Computed values

[PBEsol+D3] BiGaSn₃In₃ in Pmm2 (remark: doubtful: it includes the strain energy of another functional's geometry): formation energy referenced to the P4/mmm phases of In₆GaBi and Sn₆GaBi = -9.155 meV/atom
[MACE-MPA-0 (machine-learned potential)] BiGaSn₅In in P4/mmm (remark: doubtful: it relaxed to a cell whose proportions differ from the given one's by over 8%): formation energy referenced to the P4/mmm phases of In₆GaBi and Sn₆GaBi = -0.422 meV/atom